Calculated properties

Calculations on sodium lithium oxide (Na7LiO4) in P-43m with DFT (PBE) (remark: doubtful: the cell and its end members may not have kept one structure) yield a mixing enthalpy with respect to Fm-3m Li2O and Fm-3m Na2O of 43.84 meV/atom.